We ran harmonic transition-state theory on RPBE//rev-vdW-DF2 on Si3H8* + Cl* → SiH3SiH2SiH2* + HCl* on Si-terminated Mo5Si3(110) (remark: a bond is so stretched that an adsorbate may be little more than its pieces; only an estimate, as no saddle converged; a reactant or product has no intact minimum) and found that its 300 °C reverse rate constant per site at unit coverages, log10(k/s⁻¹) is 10.3.